Within r²SCAN, an In atom (bonded to 5 O and 1 H; to 6 O without the defect; 2.25 Å from the defect) at an O vacancy holding one H (charge -1; as H on metal; the missing O was bonded to 3 In and 1 Ga; nearest metals In at 2.1 Å, In at 2.3 Å, Ga at 2.4 Å, In at 2.6 Å and Ga at 3.7 Å) in InGaZnO<sub>4</sub> (amorphous) (remark: not checked against measurements; a learned potential made the glass; metals trap two of the electrons, and in HSE06 such forms are almost never as stable as charge +1; without the cell's charged background, about 0.2 eV higher per unit of positive charge; with the core hole its sign may differ) is found to have an initial-state In 1s core-level binding energy shift relative to the In average in the defect-free film of 0.14 eV and an initial-state contribution to the In 1s binding energy shift, referenced to the same atom with no defect present of 0.12 eV.